| Formula | Symmetry | System | Functional | Remark | Result |
|---|---|---|---|---|---|
| SiO2 on Si(111) | - | Si atom (bonded to 3 Si at 2.33 Å; 0.0 Å from the defect's centre; 1.1 Å into the Si from the interface) at a Si dangling bond (backed by three Si, a centre of the Pb family) (charge 0; spin moment 1 μB; 1.1 Å into the Si from the interface) in a stack | HSE06 | one small model of the interface | q_IAO(Si) in the ground state 0.00 e |
| hydroxylated α-Al2O3(0001) surface (15.3 bridging OH nm⁻²) | - | reaction O-H* + CoCp(CO)2 → O-Co(CO)2* + CpH (first ligand exchange), cell cross-section 1.37 nm² parallel to the surface | transition-state theory on ωB97M-V//r2SCAN+rVV10 | r2SCAN+rVV10 missed its lab check on barriers | log k (base 10, s⁻¹) referenced to the adsorbed state, T = 100 °C -25.9; log k (base 10, s⁻¹) referenced to the adsorbed state, T = 200 °C -17.7; log k (base 10, s⁻¹) referenced to the adsorbed state, T = 300 °C -12.4; log k (base 10, s⁻¹) referenced to the adsorbed state, T = 400 °C -8.7 |
| amorphous SiO2 surface with OH at an areal density of 4.1 nm⁻² | - | O atom (in C12H28HfO4; bonded to C and Hf; O-C 1.41 Å, O-Hf 1.93 Å; one of 2 alike) of reacted Hf(OiPr)4 (split into C9H21HfO3 (on O) and C3H7O (on Si)), θ = 0.34 nm⁻² | PBEsol ΔSCF on r2SCAN+rVV10 geometries | its lab check passed, but had no case like this; one small patch, and a learned potential made the glass; the surface is metastable, as it has a lower form; other products may be lower | O 1s binding energy (referenced to the vacuum level of the adsorbate-free surface, calibrated to one measured line) 536.37 eV; XPS chemical shift of O 1s from the substrate component -1.80 eV |
| amorphous InGaZnO4 of low density (4.75 g/cm³) | - | O atom (neighbours Ga at 1.86 Å (which has 4 O), Zn at 2.06 Å (3 O), Zn at 2.09 Å (4 O), In at 2.20 Å (4 O); 6.91 Å from the defect) at an O vacancy (charge +1; the missing O was bonded to 1 In, 1 Ga and 2 Zn; nearest metals Ga at 2.0 Å, In at 2.1 Å, Zn at 2.7 Å, Zn at 2.8 Å and In at 3.3 Å) | HSE06 on r2SCAN geometries | a learned potential made the glass; this form is never the stable one in HSE06 | spin-up minus spin-down s-electron count in the atomic PAW sphere 0.009 electrons; p-electron spin moment of the atom within its PAW sphere 0.048 electrons |
| InAl3As4 | P-43m | point defect Au_Al, chemically ordered alloy | DD-RSH-CAM | spin-orbit coupling matters here, and is left out; less sure for a partly filled d or f shell; a lower state may be missing | (+/0) level relative to the valence band maximum 0.35 eV; donor ionization energy (+/0) 1.90 eV; acceptor ionization energy (0/-) 0.72 eV; (0/-) level's depth below the conduction band minimum 1.53 eV |
| a-InZnO (In:Zn = 1:1) | - | Zn atom (neighbours O at 1.87, 1.93 and 2.15 Å; H at 1.54 Å; nearest metal Zn at 2.83 Å; 1.54 Å from the defect) at an O vacancy with one H 3.6 Å away (charge -1; as H on metal; the missing O was bonded to 1 In and 3 Zn; the metals nearest to the vacant site are In at 2.0 Å, Zn at 2.1 Å, In at 2.4 Å, In at 2.6 Å and Zn at 3.1 Å) | LAK ΔSCF on r2SCAN geometries | not checked against measurements; a learned potential made the glass; it may ionize in a larger cell; metals trap two of the electrons, and in HSE06 such forms are almost never as stable as charge +1; without the cell's charged background, about 0.2 eV higher per unit of positive charge | Zn 2p binding energy relative to the average for zinc in the defect-free film 0.10 eV |
| HfZrO4 | Pc | F on O's site next to Sc on Hf's site, polar orthorhombic phase, Hf and Zr in alternate (001) planes, charge +1, spin 1/2, on the O site with 2 Hf and 1 Zr at a mean 2.11 Å, about C1 symmetry, nucleus: O with 2 Zr at 2.16 to 2.27 Å and 1 Sc at 2.25 Å, with the most spin | DD-PBE0 on HSE06 geometries | a lower, rearranged state exists | isotropic ¹⁷O HFCC -42.5 MHz; anisotropic part b of the ¹⁷O hyperfine interaction (A∥ = a_iso + 2b) -118 MHz; ¹⁷O quadrupolar coupling constant C_Q -13.3 MHz; N↑ − N↓ in the atom's Voronoi cell 0.784 electrons |
| bare Pd(111) surface | - | ordered monolayer of the thiol C10H5F17S (R-SH → RS* + ½ H2, R = 1H,1H,2H,2H-perfluorodecyl), molecules packed at 2.54 per nm², 1 to a cell | rev-vdW-DF2 | not checked against measurements; r2SCAN+rVV10's magnetism here may be an artefact | reaction energy per molecule relative to the uncoated surface and gas-phase molecules (negative = favorable) -2.35 eV; ΔE_rxn per unit area (vs uncoated surface + gas, negative if exothermic) -6.0 eV/nm²; work function of the unfunctionalized surface 5.57 eV |
| SiC | F-43m | under equibiaxial tensile strain in the (100) plane, relaxed along the normal | r²SCAN | - | length of the most stretched Si–C bond at 0% biaxial strain 1.886 angstrom; length of the most stretched Si–C bond at 0.8% biaxial strain 1.893 angstrom; length of the most stretched Si–C bond at 2% biaxial strain 1.903 angstrom; length of the most stretched Si–C bond at 4% biaxial strain 1.920 angstrom; length of the most stretched Si–C bond at 6% biaxial strain 1.937 angstrom; length of the most stretched Si–C bond at 8% biaxial strain 1.955 angstrom |
| zinc-blende GaP | F-43m | N on P's site next to S on P's site, charge 0, spin 1/2, about Cs symmetry, nucleus: Ga with 1 N at 2.03 Å and 3 P at 2.37 to 2.40 Å, 3.33 Å from the atom with the most spin | r2SCAN on HSE06 geometries | this charge is never the stable one; the isotropic part lacks core polarization; in a test radical the isotropic part was over 25% off the all-electron value | Fermi contact term for ⁶⁹Ga 340 MHz; ⁶⁹Ga anisotropic hyperfine parameter b (A∥ = a + 2b) 7.74 MHz |
| GaF3(01-12) (5-fold-coordinated site) | - | reaction Ga* + 3 F* + 2 THF(g) → Ga vacancy + GaF3(THF)2(g) at a top Ga atom (originally bonded to 5 F), simulation cell with a 2.01 nm² cross-section parallel to the surface | ωB97M-V//r2SCAN+rVV10 | not checked against measurements | overall reaction energy per atom removed 2.26 eV |
| wurtzite AlN | - | Mg_Al-Ti_Al complex, global-minimum configuration found for each charge state | HSE06 | not checked against measurements | (+/0) level relative to the valence band maximum 0.21 eV; pressure coefficient of the (+1/0) transition level relative to the valence band maximum -5 meV/GPa; pressure dependence of the (+1/0) level depth below E_C, d(E_C − E_T)/dP 48 meV/GPa |
| initial intermediate in aqueous-phase In–N bond breaking by H3PO4 in the In(OH)2(H2O)–NH2 cluster model of InN | - | 3 further explicit waters, etchant at 1 mol/L, a path on which the metal first binds the new group; at this point: with the bond whole and a new group other than water on the metal | ωB97M-V/SMD//B3LYP-D4 | - | In–N(leaving group) Wiberg bond index 0.35; q_IAO(central In) 1.57 e; IAO partial charge of the leaving nitrogen atom -0.81 e |
| a-In–Ga–Zn–O with cation ratio In:Ga:Zn = 1:2:1 | - | O atom (bonded to 2 Ga and 1 Zn; 3.50 Å from the defect) at an O vacancy holding one H (charge -1; as H on metal; the missing O was bonded to 1 In, 1 Ga and 1 Zn; nearest metals Zn at 1.7 Å, Ga at 1.9 Å, In at 2.6 Å, Ga at 3.0 Å and Ga at 3.4 Å) | LAK on r2SCAN geometries | such values missed their lab check; a learned potential made the glass; it may ionize in a larger cell; metals trap two of the electrons, and in HSE06 such forms are almost never as stable as charge +1 | ¹⁷O quadrupolar coupling constant C_Q 4.79 MHz |
| Cu(P(CH3)3)Cp + NH3 thermal ALD process for Cu on Cu(111) | - | doses: 10 Pa for 2 s then 100 Pa for 10 s, with 5 s purges | a mean-field microkinetic model on r2SCAN+rVV10//rev-vdW-DF2 (worse than guessing on published processes) | this model missed its lab check; the precursor already loosens a ligand as it lands; the model has no sink for the precursor's carbon, so any that stays limits growth; self-limited growth, with solid C favoured | net areal density of Cu atoms added per cycle at 400 °C 0.39 atoms/nm² |
| Si–Si bond cleavage by water in the Si cluster model Si(OH)3-Si(SiH3)3 in the aqueous phase | - | extra explicit H2O: 3, medium: pure water, path: associative, not the lowest found | ωB97M-V/C-PCM//B3LYP-D4 | this method missed its lab check | ΔG‡(25 °C, largest rise from reactants or any earlier minimum) 79.1 kJ/mol |
| amorphous TiSi2O6 network | - | reaction Si-O + H2O → Si-OH + H-O of one molecule with one Si-O bond, scission of a representative 1.61 Å bond, with 4 O around the attacked silicon and 2 Si subtending 155° at the leaving oxygen | transition-state theory on r2SCAN+rVV10 | not checked against measurements; a learned potential made the glass; other bonds change too; includes the molecule's move from another atom, where it may react more easily; no tunnelling or back reaction | pre-exponential factor including the ZPE term at 25 °C (log10 of the value in s⁻¹) 13.8; pre-exponential factor including the ZPE term at 400 °C (log10 of the value in s⁻¹) 12.8; pre-exponential factor including the ZPE term at 900 °C (log10 of the value in s⁻¹) 12.5 |
| GaSb | F-43m | in tension along [110], other stresses relaxed | r²SCAN | - | E (small strain) 89 GPa |
| Ga on Si's site near the interface of amorphous SiO2 on amorphous InGaZnO4 (model 2) | - | 2.8 Å into the amorphous SiO2 from interface 1, at a site bonded to 4 O | r²SCAN | one site in one model; shallow levels aren't counted; a charge that is stable in HSE06 wasn't tried in r2SCAN | lowest-formation-energy charge state across the whole amorphous InGaZnO4 band gap -1 e |
| Ni_i in a-SiCN:H ([H] = 21 at.%) | - | charge state q = +1, arithmetic mean over cells | r²SCAN | the glass is a bond-switching model | Bader charge of nickel (Ni) at the saddle point of the diffusion hop 0.46 e; transition-state total magnetic moment for migration 1 μB; Ni nearest-neighbor distance at the top of the migration barrier 1.87 angstrom; network deformation energy of the glass in the activated state of the diffusion hop 0.54 eV |
| outward diffusive transport of nitrogen at the stepped (10-15)-oriented Ru surface | - | 9.9 nitrogen adatoms per square nanometer (10 per cell), all left on the surface but the most weakly bound, which reaches its best buried site no deeper than 2.15 Å from its best site 2.15 to 4.3 Å down | RPBE + harmonic transition-state theory on rescaled rev-vdW-DF2 geometries and vibrations | not checked against measurements | decadic logarithm of the 200 °C rate coefficient in s⁻¹ 3.0; decadic logarithm of the 300 °C rate coefficient in s⁻¹ 4.8; decadic logarithm of the 400 °C rate coefficient in s⁻¹ 6.0 |
| nonpolar orthorhombic Pbcn polymorph of Hf0.5Zr0.5O2 | - | film constrained in plane to the (011) net of the polar phase, biaxially strained by +3%, own lowest-energy orientation, alloy modeled by one Hf16Zr16O64 SQS | PBEsol | not checked against measurements | total energy difference with respect to the Pca2_1 ferroelectric film 66.7 meV per formula unit |
| a-GaZnO (Ga:Zn = 2:1) | - | Ga atom (bonded to 4 O and 1 H; to 5 O without the defect; 1.79 Å from the defect) at an O vacancy holding one H (charge +1; as H on metal; the missing O was bonded to 2 Ga and 2 Zn; nearest metals Zn at 1.9 Å, Ga at 1.9 Å, Zn at 2.4 Å, Ga at 2.4 Å and Zn at 3.4 Å) | r²SCAN | such values missed their lab check; a learned potential made the glass | ⁷¹Ga C_Q -20.4 MHz; EFG asymmetry parameter η 0.84 |
| hydroxylated m-HfO2(001) [7.6 bridging OH nm⁻²] | - | etch step *Hf + *OH + HF(g) + NH3(g) → *Hf-F + H2O(g) + NH3(g) (HF turning OH into H2O, with NH3 as the proton's relay), simulation cell with a 1.06 nm² cross-section parallel to the surface | rev-vdW-DF2//r2SCAN+rVV10 | not checked against measurements; a barrierless path may exist; a higher saddle may lie on the way; the saddle covers only a later part of the step | E_TS − E_IS 0.34 eV; saddle-point energy relative to the separated reactants -1.48 eV |